DFT results

formula & case & theory & remark & result \\
\hline
the reaction Rh(cod)(Cp)* → Rh(cyclo[CCH2CH2CHCHCH2CH2CH])(Cp)* + H* on Rh(211) precovered with 11.2 H per nm² & 1.78 nm² cell, cod: 1,5-cyclooctadiene & r2SCAN+rVV10//rev-vdW-DF2 & the same calculation in rev-vdW-DF2 missed its lab check on clean surfaces' barriers; the barrier may be too high, as the path starts above the reactants' lowest state; the slab's lower magnetic state isn't used & apparent activation barrier, referenced to the gas-phase reactant -2.06 eV; ΔEa,app (covered − clean), with gas-phase reference states 1.38 eV \\
MoF₅* → MoF₄* + F* on Mo(110) precovered with 14.3 Al/nm² & periodic surface cell of 1.12 square nanometres & optB88-vdW//rev-vdW-DF2 & the same calculation in rev-vdW-DF2 missed its lab check on clean surfaces' barriers & apparent activation barrier, referenced to the gas-phase reactant -3.83 eV; ΔEa,app (covered − clean), with gas-phase reference states 0.16 eV \\
reaction Sc(N(CH3)2)3* → Sc(CH3NCH2)(N(CH3)2)2* + H* on Al/Sc-terminated Al3Sc(111) precovered with 15.3 Al per nm² & periodic surface cell of 2.03 square nanometres & rev-vdW-DF2 & this method missed its lab check on clean surfaces' barriers; the barrier may be far too high, as the path may not begin at the reactant's lowest pose; the surface itself rearranges; only an estimate, as no saddle converged & apparent activation barrier, referenced to the gas-phase reactant -3.27 eV; ΔEa,app (covered − clean), with gas-phase reference states -1.26 eV \\
reaction Si3H8* → SiH3SiH2* + SiH3* on Ni-terminated δ-Ni2Si(100) (axes b < a < c) precovered with 5.7 Cl per nm² & periodic surface cell of 1.05 square nanometres & RPBE//rev-vdW-DF2 & only an estimate, as no saddle converged & apparent activation barrier, referenced to the gas-phase reactant 0.89 eV \\